Calculated properties

Sc-Ni-Ir compound Sc₃NiIr₂ (#65)
functional: r2SCAN
volume: 16 Å³ per atom

Sr-Co-Ga compound SrCo₂Ga (#194)
functional: r2SCAN
quadrupole coupling size (Co): 20.6 MHz
highest NQR line (Co): 4.42 MHz
field gradient Vzz (Ga): 14.5 ×10²¹ V/m²
field gradient's asymmetry (Ga): 0.00
quadrupole coupling size (Ga): 60.1 MHz
highest NQR line (Ga): 30.1 MHz

Zn2P2S6 (R-3)
functional: r2SCAN+rVV10
electron mass (in the ab plane): 0.25 m_e
electron mass (along c): 1.2 m_e

thorium manganese germanide ThMn₂Ge₂ (#139)
functional: r2SCAN
electrons per atom (filled shells, Ge 4s): 1.4
band centre from the Fermi level (filled shells, Ge 4s): -9.19 eV
electrons per atom (filled shells, Ge 4p): 3.2
band centre from the Fermi level (filled shells, Ge 4p): -3.20 eV